{"compound": "Cs2KPuI6", "space_group": "Fm-3m, #225", "method": "r2SCAN+rVV10", "dNN(Pu–I) [angstrom]": 3.06, "dNN(K–I) [angstrom]": 3.27, "dNN(Cs–I) [angstrom]": 4.47}
{"compound": "CaIn6Sn", "space_group": "P4/mmm", "method": "DFT (r2SCAN)", "free-carrier plasma frequency [eV]": 6.47, "rms band velocity at the Fermi level [×10⁵ m/s]": 9.61, "electrical resistivity times electron MFP [×10⁻¹⁶ Ω m²]": 12.0, "ωp,min [eV]": 6.35, "largest principal plasma frequency [eV]": 6.72, "resistivity scaling figure of merit ρλ for the best axis [×10⁻¹⁶ Ω m²]": 11.3}
{"compound": "Ba3PAt2", "space_group": "C2/m, #12", "method": "r2SCAN+rVV10", "V/N [Å³/atom]": 42.0}
{"compound": "YZrAl4", "space_group": "F-43m", "method": "DFT (r2SCAN)", "Y 4d PDOS per atom integrated over occupied states": 2.3, "centroid of the occupied Y 4d PDOS (EF = 0) [eV]": -2.04, "Zr 4d PDOS per atom integrated over occupied states": 3.1, "centroid of the occupied Zr 4d PDOS (EF = 0) [eV]": -1.57, "Al 3p PDOS per atom integrated over occupied states": 2.3, "centroid of the occupied Al 3p PDOS (EF = 0) [eV]": -3.40}
{"compound": "CaY2BiO6", "space_group": "R3", "method": "DFT (r2SCAN)", "average atomic basin volume of calcium from Bader analysis [Å^3]": 12.2, "average atomic basin volume of yttrium from Bader analysis [Å^3]": 12.9, "average atomic basin volume of bismuth from Bader analysis [Å^3]": 16.6, "average atomic basin volume of oxygen from Bader analysis [Å^3]": 15.7}
{"compound": "Sc3Ag2Zn", "space_group": "P-3m1, #164", "method": "DFT (r2SCAN)", "Sc 3d PDOS per atom integrated over occupied states": 1.9, "centroid of the occupied Sc 3d PDOS (EF = 0) [eV]": -1.70, "Ag 4d PDOS per atom integrated over occupied states": 9.7, "centroid of the occupied Ag 4d PDOS (EF = 0) [eV]": -5.40, "Zn 3d PDOS per atom integrated over occupied states": 9.9, "centroid of the occupied Zn 3d PDOS (EF = 0) [eV]": -7.21}
{"compound": "cubic Ba2BiTaO6", "space_group": "Fm-3m, #225", "method": "DFT (r2SCAN)", "average electron effective mass [mₑ]": 1.10}
{"compound": "SrAsS3", "space_group": "P1", "method": "r2SCAN+rVV10", "ΔHf [eV atom⁻¹]": -1.01}
{"compound": "Nb3AuSn", "space_group": "P2_1/m, #11", "method": "DFT (r2SCAN)", "Nb–Nb nearest-neighbor distance [angstrom]": 2.82, "Au–Au nearest-neighbor distance [angstrom]": 2.85, "dNN(Nb–Sn) [angstrom]": 2.89}
{"compound": "Cs5H3Br2", "space_group": "C2/m, #12", "method": "r2SCAN+rVV10", "Cs 5p PDOS per atom integrated over occupied states": 6.0, "occupied Cs 5p band centre relative to the VBM [eV]": -8.34, "H 1s PDOS per atom integrated over occupied states": 1.6, "occupied H 1s band centre relative to the VBM [eV]": -0.38, "Br 4p PDOS per atom integrated over occupied states": 5.8, "occupied Br 4p band centre relative to the VBM [eV]": -2.54}
{"compound": "K2PdBr5", "space_group": "I4mm, #107", "method": "r2SCAN+rVV10", "ΔE to next VB (same spin) [eV]": 0.65}
{"compound": "WO2F2", "space_group": "Cmcm, #63", "method": "r2SCAN+SOC", "spin splitting of the valence band [meV]": 0.00, "linear spin-splitting coefficient for holes [eV Å]": 0.00, "SOC-induced conduction-band spin splitting [meV]": 0.00, "spin-splitting coefficient αCB [eV Å]": 0.00}
{"compound": "ZrPd4Pt", "space_group": "Cmmm, #65", "method": "DFT (r2SCAN)", "volume-normalised absorption cross-section of a small spherical particle in water over 400–700 nm [μm²/μm³]": 11, "volume-normalised absorption cross-section of a small spherical particle in water over 700–1350 nm [μm²/μm³]": 4.5}
{"compound": "CoC2O4·4H2O", "space_group": "P-1", "method": "r2SCAN+U+rVV10", "dE_g/dP [meV/GPa]": -56.9, "computed volume deformation potential of the band gap aV [eV]": 1.04, "computed derivative of the smallest direct gap with respect to ln V [eV]": 1.00, "d ln M/d ln V": 0.00, "bulk modulus (K) [GPa]": 18.3}
{"compound": "BaNiGa2", "space_group": "R-3m, #166", "method": "DFT (r2SCAN)", "remark": "metallic, and in good metals electrons carry most of the heat", "electronic thermal conductivity LσT at 300 K (Wiedemann–Franz) [W/mK]": 18, "bulk-to-shear modulus ratio": 1.97, "longitudinal speed of sound [km/s]": 4.04, "speed of sound (transverse waves) [km/s]": 2.22, "mean acoustic wave velocity [km/s]": 2.48, "Debye temperature TD [K]": 261, "glass limit of κ_lat [W/mK]": 0.59}
{"compound": "La4Ti5O2S12", "space_group": "Amm2, #38", "method": "DFT (r2SCAN)", "E_above_hull [meV per atom]": 18, "energy of cohesion [eV atom⁻¹]": 5.72, "volumetric mass density [g/cm3]": 4.43}
{"compound": "ZnTa2(P2O7)3", "space_group": "P21/c", "method": "r2SCAN shifted to the HSE06 gap", "n∞": 1.69, "electronic contribution to the dielectric constant": 2.87, "real part of the complex refractive index at 589 nm": 1.72, "Δn (long-wavelength limit)": 0.033, "birefringence at a wavelength of 589 nm": 0.037, "Abbe value": 41}
{"compound": "Sc5Ru4Cu", "space_group": "P4/mmm, #123", "method": "DFT (r2SCAN)", "average net Bader charge per Sc atom [e]": 1.48, "average net Bader charge per Ru atom [e]": -1.56, "average net Bader charge per Cu atom [e]": -1.16}
{"compound": "RbCo2PdBr8", "space_group": "P-1, #2", "method": "r2SCAN+U+rVV10 shifted to the HSE06 gap", "computed onset energy in excess of the band gap Eg [eV]": 0.16, "direct absorption edge (α = 10 μm⁻¹) [eV]": 1.71, "α at 589 nm (direct transitions only) [per μm]": 17, "theoretical maximum power conversion efficiency of a 0.5 μm thick solar cell from direct absorption [%]": 26.9}
{"compound": "Sc3Ni6Si2", "space_group": "Im-3m", "method": "DFT (r2SCAN)", "elastic constant C11 [GPa]": 232, "elastic constant C12 [GPa]": 107, "elastic constant C44 [GPa]": 106}
{"compound": "C8H17B10NO", "space_group": "P2_1, #4", "method": "r2SCAN+rVV10", "E_above_hull [meV per atom]": 236, "energy of cohesion [eV atom⁻¹]": 4.80, "volumetric mass density [g/cm3]": 1.25}
{"compound": "ZrCoSi", "space_group": "Pnma, #62", "method": "DFT (r2SCAN)", "incompressibility [GPa]": 165}
{"compound": "Rb2Se3", "space_group": "Cmc2_1, #36", "method": "r2SCAN+rVV10", "average electron effective mass [mₑ]": 0.50}
{"compound": "K2NpGeS4", "space_group": "P2/m", "method": "r2SCAN+rVV10", "conduction-band effective mass along b [mₑ]": 3.0}
{"compound": "Tl2PdCl4", "space_group": "P4/mmm", "method": "r2SCAN+rVV10", "in-plane (ab) hole effective mass [mₑ]": 0.70, "effective hole mass along the crystallographic c axis [mₑ]": 0.46}
{"compound": "HfTaGa6", "space_group": "P4/mmm, #123", "method": "DFT (r2SCAN)", "Ga 4p PDOS per atom integrated over occupied states": 2.0, "centroid of the occupied Ga 4p PDOS (EF = 0) [eV]": -4.27}
{"compound": "Fr2RbHg2F7", "space_group": "I4/mmm, #139", "method": "r2SCAN shifted to the HSE06 gap", "direct absorption edge (α = 1 μm⁻¹) [eV]": 4.77, "computed onset energy in excess of the band gap Eg [eV]": 1.76, "direct absorption edge (α = 10 μm⁻¹) [eV]": 5.19, "α at 589 nm (direct transitions only) [per μm]": 0.00, "theoretical maximum power conversion efficiency of a 0.5 μm thick solar cell from direct absorption [%]": 0.0}
{"compound": "BaFeGa3", "space_group": "Pm-3m", "method": "DFT (r2SCAN)", "magnetic moment [μB/atom]": 0.00}
{"compound": "Na3Li3In2F12", "space_group": "Ia-3d, #230", "method": "r2SCAN shifted to the HSE06 gap", "direct absorption edge (α = 10 μm⁻¹) [eV]": 8.28, "α at 589 nm (direct transitions only) [per μm]": 0.00, "theoretical maximum power conversion efficiency of a 0.5 μm thick solar cell from direct absorption [%]": 0.0}
{"compound": "Ti2NiPtCu2Al2", "space_group": "P-4m2, #115", "method": "DFT (r2SCAN)", "Im ε_inter at ħω = 0.5 eV": 5.8, "Im ε_inter at ħω = 0.75 eV": 32, "Im ε_inter at ħω = 1 eV": 47, "Im ε_inter at ħω = 1.25 eV": 38, "Im ε_inter at ħω = 1.5 eV": 24, "Im ε_inter at ħω = 2 eV": 18}
{"compound": "LiTlPbF6", "space_group": "P312, #149", "method": "DFT (r2SCAN)", "in-plane (ab) hole effective mass [mₑ]": 1.6, "effective hole mass along the crystallographic c axis [mₑ]": 1.1}
{"compound": "U2AsON", "space_group": "P3m1, #156", "method": "DFT (r2SCAN)", "Re εr at 633 nm wavelength": 10, "imaginary permittivity ε″ at 633 nm": 7.7}